DFT results

| Crystal | Symmetry | Method | N(E) within ~0.2 eV of EF [states/eV per atom] |
|---|---|---|---|
| V5RuSi2 | No. 115 | optB86b-vdW | 0.522 |